| Crystal | Symmetry | Theory | Result |
|---|---|---|---|
| La4AsTe3 | P63/mmc | DFT (r2SCAN) | modulus of rigidity 30 GPa; elastic modulus 77 GPa |
| CsNaBe2O3 | P-1 | r2SCAN+rVV10 | net magnetization 0.00 μ_B/atom |
| tetragonal RhFeSr2O6 | I4/m | DFT (r2SCAN) | atomic volume 12.0 Å³/atom |
| tetragonal MgH2P2O5 | P-4 | DFT-PBE | atomic volume 21.3 Å³/atom |